HSE06 gives a C interstitial (C_{i}) in monoclinic HfO2 in P21/c (charge +3, spin 1/2, about C1 symmetry, nucleus: O with 1 C at 1.36 Å and 3 Hf at 2.19 to 2.33 Å, 1.36 Å from the atom with the most spin) (remark: this charge is never the stable one) a smallest-magnitude principal value of the ¹⁷O hyperfine tensor of -16.5 MHz, an intermediate-magnitude principal value of the ¹⁷O hyperfine tensor of -17.7 MHz, a ¹⁷O HFC principal value Aii (greatest in magnitude) of -72.4 MHz and a core contribution to the ¹⁷O Fermi contact term of 13.1 MHz.
ωB97M-V//ωB97X-D3(BJ) predicts that the gas-phase dissociation FeCpMe(CO)⁺ → FeMe(CO) + Cp⁺ (remark: not checked against measurements; a ground state's spin is unsure) has a dissociation energy (T = 0 K) of 4.16 eV.
r2SCAN gives an O atom (bonded to 2 In and 2 Ga; 3.49 Å from the defect) at an O vacancy (charge 0; the missing O was bonded to 2 In and 1 Ga; nearest metals In at 1.6 Å, In at 1.8 Å, In at 2.7 Å, Ga at 2.8 Å and Ga at 3.4 Å) in amorphous In-Ga-Zn oxide (In:Ga:Zn = 2:1:1) (remark: not checked against measurements; a learned potential made the glass; with the core hole its sign may differ) an initial-state O 1s core-level shift (CLS) from the mean O binding energy in the defect-free film of 0.68 eV and an initial-state O 1s core-level binding energy shift relative to the same atom in the defect-free structure of -0.07 eV.
r²SCAN with half a core hole predicts that an O atom (of a hydroxyl; neighbours Zn at 2.05 Å (which has 4 O), In at 2.10 Å (6 O), In at 2.54 Å (6 O); H at 0.971 Å; 0.97 Å from the defect) at interstitial H (charge +1; as a hydroxyl; nearest metals Zn at 2.2 Å, Zn at 2.5 Å, In at 2.6 Å, In at 2.7 Å and Ga at 2.9 Å) in amorphous In-Ga-Zn oxide (In:Ga:Zn = 5:1:6) (1 eV broadening, energy scale calibrated to ZnO's measured peak) (remark: such values missed their lab check; a learned potential made the glass) has an O K-edge absorption onset at a cross section of 0.25 Mb of 533.53 eV, a center of gravity of the O K-edge absorption from 528 to 548 eV of 539.66 eV, an O K-edge XAS peak position (1st of 2 peaks) of 535.7 eV and an O K-edge absorption peak energy (2nd of 2 peaks) of 540.4 eV.
PBEsol on rescaled r²SCAN geometries gives a pair of C atoms occupying interstitial sites in Rh in Fm-3m (108-site supercell, pair separation 4.07 Å, 1 common host neighbor, each C coordinated by 6 Rh) (remark: not checked against measurements) a pair binding energy (positive when binding is favorable) of -0.334 eV.
optB88-vdW//r²SCAN+rVV10 gives the reaction O-H* + Hf(NMe2)4 → O-Hf(NMe2)3* + HNMe2 (Hf(NMe2)4 = tetrakis(dimethylamido)hafnium) at a full inhibitor layer of ethanol (bound by EtOH + OH* → C2H5O* + H2O; 5.4 per nm²), less one molecule per cell, on a-Al2O3 with a surface OH coverage of 7.2 per nm² (1.11 nm² supercell) (remark: not checked against measurements; from a constrained structure, not a true saddle; one patch of a glass that a learned potential made; the slab has a lower form) a transition-state level, with the zero of energy at the separated reactants of 0.24 eV and an activation energy Ea referenced to the adsorbed state of 1.44 eV.
transition-state theory on r²SCAN+rVV10 predicts that the reaction [S]* + AlMe3 → Me* + [S]AlMe2* (AlMe3 = trimethylaluminium) at a full inhibitor layer of butanethiol (bound by BuSH → C4H9* + S* + ½ H2; 2.7 per nm²) on bare W(110) (1.48 nm² cell, gas at 10 Pa) (remark: not checked against measurements; with estimated vibrations) has a log10 of the forward prefactor in s⁻¹ at 250 °C, with the adsorbed state as the initial state of 13.1 and a log10 of the surface reaction rate constant relative to the adsorbed state, k in s⁻¹, T = 250 °C of 0.9.
r2SCAN gives gallium arsenide (GaAs) in F-43m (strained along the (111) plane normal, no lateral cell relaxation) a small-strain longitudinal modulus of 151 GPa.
r²SCAN+rVV10 predicts that NO adsorbed on bare NiAl(110) (coverage 1.08 per nm², intact) has a minimum N-Al distance between adsorbate N and surface Al of 1.93 angstrom, a minimum N-Ni distance between adsorbate N and surface Ni of 1.88 angstrom, a minimum O-Al distance between adsorbate O and surface Al of 1.84 angstrom and a largest change in nitrogen-oxygen bond length on adsorption of 0.277 angstrom.
ωB97X-D3(BJ) predicts that gaseous GeMe2F2⁺ (doublet, cation of: difluorodimethylgermane) has a Hirshfeld atomic charge of Ge of 0.74 e, a least positive partial charge on a single methyl ligand from Hirshfeld population analysis of 0.20 e, a q_max (Hirshfeld, single CH3 ligand) of 0.37 e, a partial charge per F atom (Hirshfeld) of -0.15 e, a Hirshfeld spin density on Ge of 0.17 and a lowest methyl ligand spin population (Hirshfeld) of 0.12.
PBEsol gives AlN (wurtzite), Mg content 8.33% and Si content 8.33% of cation sites ((0001) film, biaxial strain ε = -3%, one quasi-random cation arrangement in an Al40Mg4Si4N48 cell) (remark: the same calculation in HSE06 missed its lab check) a calculated bandgap energy (counting any defect levels) of 3.71 eV.
rev-vdW-DF2 gives the reaction Ti(CH3)2Cp2(g) + 4 SiH3Cl(g) → TiSi2(s) + 2 SiCl2(g) + 6 C2H4(g) + 2 H2(g) (remark: this method missed its lab check, putting depositions too far uphill) a ΔEel for the reaction of 3.22 eV, a ΔG at 200 °C with each gas at 1 bar of -0.24 eV, a ΔG at 300 °C with each gas at 1 bar of -0.99 eV and a ΔG at 400 °C with each gas at 1 bar of -1.74 eV.
ωB97X-D3(BJ) predicts that gaseous VCp2⁺ (triplet, cation of: bis(cyclopentadienyl)vanadium) has a center-to-ligand d_min(V–C) of 2.226 angstrom, a max. central atom-ligand distance d(V-C) of 2.254 angstrom and a Cp–V–Cp bond angle of 151 °.
HSE06 (relaxed in HSE06) predicts that an interstitial O2 molecule in amorphous In2O3 (remark: a learned potential made the glass; not checked against measurements, and a related check on crystals missed) has a SD of ε(0/-2) over sites next to voids of 0.28 eV, a SD of ε(0/-1) over sites next to voids of 0.47 eV and a SD of ε(-1/-2) over sites next to voids of 0.23 eV.
r²SCAN+rVV10 with PBEsol's Born charges and ε∞ gives a perovskite SrTiO3/LaScO3 (111) superlattice (1 and 1 cation planes in turn, stress-free, space group Pc, pseudocubic axes a ≤ b ≤ c, single domain at 0 K and fixed strain) (remark: this method missed its lab check; the cell is polar, so this may be a frozen ferroelectric's response; omits the quantum motion that keeps real SrTiO3 non-polar) a lowest eigenvalue of ε(0) of 37.9, an intermediate principal static relative permittivity of 41.9 and an ε_static (largest eigenvalue) of 43.6.
LC-ωPBE-D3(BJ)/SMD//B3LYP-D4 predicts that the aqueous reaction HF + Ge(SiH3)4 → GeF(SiH3)3 + SiH4 (undissociated molecules at 1 mol/L in pure water, no explicit solvent) (remark: checked against only a few measurements; the continuum hydrates HF too weakly) has a reaction Gibbs energy ΔrG at 25 °C of -2.5 kJ/mol.